Calculated properties

| crystal | symmetry | system | functional | density of states within about 0.4 eV of the Fermi level [states/eV per atom] |
|---|---|---|---|---|
| Y₃Ag₂Al₇ | R-3m | Zr substitutional on Y (Zr_Y) (20-fold site), 8.33% Zr-doped | r²SCAN+D3(BJ)+SOC | 0.329 |
| Y₄AuAg₃ | P4/mmm | - | mBEEF | 0.644 |
| SrMgAu₂Ga₂ | C2/m | - | LDA | 0.356 |
| TiMoSiC₃ | P3m1 | - | HSE06 | 0.169 |
| LaYMn₂Al₆ | Fm-3m | - | M06-SX | 0.215 |
| ScHfAg₄ | P4/mmm | - | r²SCAN+rVV10 | 0.379 |
| MgAu₂Zn₅ | C2/m | - | PBEsol | 0.272 |
| Ca₅Cu₂In | Fmmm | Ga substitutional on In (Ga_In), on 1 of 4 sublattice sites | GAM | 0.717 |